| Formula | Symmetry | Case | Functional | Remark | Result |
|---|---|---|---|---|---|
| YLuTa₂O₈ | C2 | substitutional niobium on the tantalum site (site 1 of 2), 1 in 4 | r2SCAN | - | unit-cell edge length a 6.984 Å; lattice parameter b 10.91 Å; c lattice constant 5.058 Å; mean dopant–neighbour distance over the 4 closest atoms 1.895 Å; change in average atomic volume 0.001 % |
| Ni₂MgSn | Fm-3m | (110) face, 12.9 Å film | r2SCAN | - | N(E) within ~0.2 eV of E_F 0.487 states/eV per atom |
| Be₁₂Ti | C2/m | neutral beryllium vacancy (12-fold site), 26-atom cell | PBE | - | N(E) within ~0.4 eV of E_F 0.225 states/eV per atom |
| quartz (SiO₂) | P3₁21 | neutral oxygen vacancy, 27-atom cell, O-rich | r2SCAN+D3(BJ) | doubtful: it includes the strain energy of another functional's geometry | formation energy 5.90 eV |
| ordered Cd₀.₅Mg₀.₅WO₄ | P2 | neutral magnesium on the tungsten site (4-fold site), 24-atom cell | LDA | - | net magnetic moment of the simulation cell (spin only) 4 μ_B; max. atomic spin moment m_s 0.884 μ_B |
| La5Sb3 | P63/mcm | Y substituting for La (8-fold site), 1 in 20 | r2SCAN | - | N(E) within ~0.4 eV of E_F 0.935 states/eV per atom |
| Ag₂CuAl₂ | - | (001)-oriented film, about 9 Å thick ({110} on the underlying tetragonal axes), with Ni for the outermost Ag | optB88-vdW | - | N(E) within ~0.2 eV of E_F 0.369 states/eV per atom |
| InGaAlN₃ | P3m1 | neutral aluminum vacancy (site 1 of 2), 36-atom cell | PBEsol | doubtful: the moment doesn't fit the electron count, so bands are partly filled on this k-mesh | calculated max. energy gap near E_F 0.302 eV; calculated ε(lowest unoccupied) − ε(highest occupied) 0.000 eV |
| NaBiO₂ | C2/c | - | PBE | doubtful | static ε_r 19.8 |
| Ce2O3 | - | (0001) film, about 12 Å thick | PBEsol | - | magnetic moment 0.40 μ_B/atom |
| ordered TaWSe₃.₅Te₀.₅ | P1 | substitutional chlorine on the selenium site (site 6 of 7), 1 in 14 | LAK | doubtful | N(E) within ~0.4 eV of E_F 0.363 states/eV per atom |
| BN | - | sheet | PBE+D4 | - | ionization energy 5.80 eV |